| compound | space group | case | method | result |
|---|---|---|---|---|
| barium magnesium phosphide Ba₂MgP₂ | Cmc2₁ | - | r2SCAN+rVV10 | formation energy from the elements -1.2 eV per atom |
| hafnium cobalt silicide Hf₃Co₂Si₃ | Cmcm | compare: mixture | DFT (LDA) | calculated LDA band gap 0.00 eV |
| Sr₂Pt₃Ga₅ intermetallic | Ibam | neutral missing Ga atom (V_Ga) | DFT (r2SCAN) | M_tot(with vacancy) − M_tot(pristine) 0.00 μB |
| W5N6 | P63/mcm | - | r2SCAN+rVV10 | shear modulus 247 GPa; E-modulus 604 GPa |